Simulation summary

Compound, Symmetry, System, Method, Remark, Result
Ca1 Zn1, Cmcm, "neutral hydrogen interstitial defect, calcium-rich, 24 atoms/cell", DFT-LDA, doubtful: it includes the strain energy of another functional's geometry, formation energy -0.53 eV
Cs3AlGa2Bi3H3, R3, -, SevenNet-l3i5 (machine-learned potential), -, volume 32.3 Å³/atom
laitakarite (Bi4Se3), R-3m, "substitutional oxygen impurity at the selenium site (3-fold site), 1 of 12 replaced", DFT-LDA, doubtful: it includes the strain energy of another functional's geometry, substitution energy -1.03 eV
Ba3 O4 Pd1, I4/mmm, -, DFT-LDA, -, median energy of the optical transitions 5.871 eV
Heusler NbCo2Al, -, "substitutional tungsten impurity at the niobium site, 1 of 8 replaced", SevenNet-0 (machine-learned potential), -, substitution energy 1.08 eV
Co1 Cu2 Ni1, R3m, -, PET-OMat-S (machine-learned potential), -, formation energy 0.04 eV/atom
Ga2 Mg1 Ti2, P4/mbm, "(100) surface plane, thickness t = 10.4 Å", r2SCAN+rVV10, doubtful: it includes the strain energy of another functional's geometry, surface energy 2.10 J/m2
N2 Y1 Zr1, R-3m, -, r2SCAN meta-GGA, -, volume 13.1 Å³/atom
Br6 Ca2 Hg1, C2/m, "atomically thin sheet, 2 layers thick", rVV10, doubtful, hole mass (harmonic mean over directions) 0.912 m_e
CaPd2Sb, Pnma, "Zr substituting for Ca, 1 in 8", SevenNet-l3i5 (machine-learned potential), -, substitution energy 0.66 eV
As4 Ga3 In3 P2, P1, "neutral arsenic vacancy (site 3 of 4), 24-atom supercell, referenced to the pure elements", r2SCAN-L, doubtful: it includes the strain energy of another functional's geometry, formation energy 2.09 eV
Mo1 Se8 V2 W1, Cm, -, rev-vdW-DF2, -, formation energy -0.66 eV/atom